Calculated properties

sinoite (disilicon dinitride oxide), Sc-on-Si substitution, charge 0, spin 1/2, about C1 symmetry, nucleus: O with 2 Si at 1.62 to 1.64 Å, 2.7 Å from the atom with the most spin | r2SCAN on HSE06 geometries | e²qQ/h for ¹⁷O -5.17 MHz | net unpaired spin inside the atomic Voronoi polyhedron 0.032 electrons
hafnon (hafnium orthosilicate), pair made of a H interstitial and a Si antisite on the Hf site, charge 0, spin 1/2, about C1 symmetry, nucleus: O with 1 Si at 1.61 Å and 1 Hf at 2.15 Å, 2.54 Å from the atom with the most spin | PBEsol on HSE06 geometries (remark: this charge is never the stable one; the sign means little, as η is near 1) | e²qQ/h for ¹⁷O -2.14 MHz
corundum (aluminium oxide), pair made of a La-on-Al substitution and a La-on-Al substitution, charge -1, spin 1/2, about C1 symmetry, nucleus: O with 4 Al at 1.87 to 2.04 Å, 3.04 Å from the atom with the most spin | r2SCAN on HSE06 geometries | e²qQ/h for ¹⁷O 1.87 MHz | net unpaired spin inside the atomic Voronoi polyhedron 0.014 electrons
monoclinic hafnium dioxide [P2₁/c], Ag interstitial, charge 0, spin 1/2, about C1 symmetry, nucleus: O with 3 Hf at 2.15 to 2.16 Å and 1 Ag at 2.18 Å, 2.18 Å from the atom with the most spin | r2SCAN on HSE06 geometries (remark: this charge is never the stable one; the sign means little, as η is near 1) | e²qQ/h for ¹⁷O 1.55 MHz